First-principles data

HSE gives tetragonal LiHg₂BSe₄ (I4̄) (+3% biaxial strain in the (001) plane) a computed band gap of 1.31 eV.
EAM (force field) predicts that tetragonal FeCo₂Pd (P4mm) (remark: without LO-TO splitting) has a highest zone-center phonon of 290 cm⁻¹.
PET-MAD-S 1.6 (machine-learned potential) gives tetragonal La₄Ga₂N (I4/mmm) a bulk modulus of 54 GPa.
r²SCAN predicts that tetragonal Ga₂Te₃ (I4₁md) (-1.5% biaxial strain in the (001) plane) has a lattice constant a of 7.631 Å, a lattice constant c of 11.99 Å, a density of 4.968 g/cm³, a mean distance to the nearest neighbour of 2.595 Å, a shortest distance from Te to its first shell of neighbours of 2.571 Å and a longest distance from Te to its first shell of neighbours of 2.669 Å. Measurements on unstrained Ga2Te3 (sphalerite, F-43m) find a density of 5.75 g/cm³.
HSE06+BSE predicts that cubic perovskite SrSiO₃ has a refractive index at 589 nm with excitons of 2.001. Measurements on SrSiO3 (monoclinic) find a refractive index of 1.599 (at 589 nm, smaller of two listed indices).
r2SCAN+D3(BJ) predicts that tetragonal K₂AlTlTe₄ (I4̄2m) has a computed band gap of 0.89 eV.
HSE predicts that orthorhombic Ta₂NbAsSb₂ (Amm2) has a bulk modulus of 155 GPa.
HSE predicts that monoclinic CsK₃Au₂P₂ (Pm) has a computed smallest direct gap of 1.462 eV.
LDA predicts that trigonal Zr₃Se₄Te₂ (P3̄m1) has a computed band gap of 0.00 eV.
AM05 gives tetragonal VIr (+1% biaxial strain in the (100) plane) a density of states within about 0.2 eV of the Fermi level of 1.097 states/eV per atom, a mean Fermi velocity of 4.482 10⁵ m/s, an energy relative to the unstrained cell of 5.033 meV/atom and a mean in-plane stress, positive in tension of 5.919 GPa.
r2SCAN+D3(BJ) gives monoclinic ZrSe₂Br₂ (C2/m) (-1.2% biaxial strain in the (001) plane) (remark: without LO-TO splitting) a highest zone-center phonon of 324 cm⁻¹.
GGA-PBEsol gives cubic CaLi (Pm3̄m) a computed band gap of 0.00 eV.